Q: What does HSE06 give for As_Si-B_Si in α-quartz SiO2 (charge +1, spin 1/2, about C1 symmetry, nucleus: Si with 4 O at 1.60 to 1.65 Å, 3.32 Å from the atom with the most spin) (remark: HSE06, which gave the structure, may spread the hole too far)?
A: The spin density integrated over the atom's Voronoi cell is -0.001 electrons, the site-projected net spin of s character (PAW sphere) is -0.002 electrons, the l = 1 component of the spin population in the atom's PAW sphere is -0.003 electrons and the d contribution to the site's PAW-sphere spin magnetisation is 0.001 electrons.

Q: What does PBEsol give for a surface step running in the [011] direction on the (100) facet with aluminum termination of cubic AlRu (Pm-3m) (unreconstructed, one layer high, from the vicinal (5 -1 1) surface with terraces 10.5 Å wide, third lowest-energy edge termination in PBEsol at midway chemical potentials, whose least coordinated atom is Al with 7 neighbours, with 1 fewer Al atom per period than the crystal and its terraces would have, mean over the Al atoms with 9 neighbours within 3.09 Å)?
A: The displacement Δz from the ideal bulk site along the outward normal of the vicinal surface is -0.17 Å and the average bond length change relative to bulk is -2.4 %.

Q: What does optB88-vdW//rev-vdW-DF2 give for acac loss from adsorbed Rh(C2H4)(acac), giving Rh(C2H4)* + acac*, on Rh(111) (acac: acetylacetonate) (remark: this method puts whole depositions too far uphill)?
A: The ΔE_r (each adsorbed species calculated separately) is 0.04 eV.

Q: What does HSE06 on r2SCAN+rVV10 geometries give for a freestanding anatase (I41/amd) TiO2 (112) slab with 6 cation layers (each face with 1 extra O in peroxide form per 29 Å² surface cell) (remark: this method missed its lab check; the k-mesh can miss a band edge)?
A: The E_vac − E_VBM(bulk) averaged over both surfaces is 9.05 eV.